Simulation summary

1. amorphous form of Ga₂O₃, O atom (bonded to 3 Ga at 1.87 to 1.91 Å) (the higher in coupling of 2 such), defect-free, melt-quenched sample 7: HSE06 on r²SCAN geometries (remark: such values missed their lab check; a learned potential made the glass) quadrupole coupling C_Q of ¹⁷O 7.16 MHz
2. amorphous In-Ga-Zn oxide (In:Ga:Zn = 5:1:6), O atom (bonded to 2 In and 3 Zn; 2.76 Å from the defect) at an O vacancy holding one H (charge -1; as H on metal; the missing O was bonded to 1 In and 2 Zn; nearest metals Zn at 1.9 Å, Zn at 2.0 Å, In at 2.4 Å, In at 2.7 Å and Zn at 2.8 Å): HSE06 on r²SCAN geometries (remark: such values missed their lab check; a learned potential made the glass; metals trap two of the electrons, and in HSE06 such forms are almost never as stable as charge +1) quadrupole coupling C_Q of ¹⁷O 2.95 MHz